First-principles data

The B-O interstitial pair in Ru (P6₃/mmc, no. 194) (pair at 4.85 Å in a cell of 96 lattice sites, no bridging host atoms, 6 Ru in the first shell of B, 4 in that of O) was studied in DFT-r2SCAN, where its relaxation volume difference ΔΩ_rel (pair minus sum of isolated defects) equals -0.1 Å3, its greatest distance moved by a host atom equals 0.39 Å, its B Bader charge equals -0.04 e, its nearest B–Ru separation equals 2.00 Å, its O Bader charge equals -0.96 e and its nearest O–Ru separation equals 1.88 Å.